DFT results

Formula	System	Method	Remark	log10 of the forward rate constant in s⁻¹ at 200 °C	log10 of the forward rate constant in s⁻¹ at 300 °C	log10 of the forward rate constant in s⁻¹ at 400 °C
reaction SiH3N(CH3)2* → SiH2N(CH3)2* + H* on Ni-terminated δ-Ni2Si(100) (axes b < a < c) precovered with 2.9 CH2CHCH2 per nm²	1.05 nm² cell	harmonic transition-state theory on optB88-vdW//rev-vdW-DF2	the same calculation in rev-vdW-DF2 missed its lab check on clean surfaces' barriers; the layer rearranges into a higher form than its reference, and a lower one may exist; it may split as it lands; may be too fast, as any rise to the separated fragments isn't counted	13.0	13.1	13.1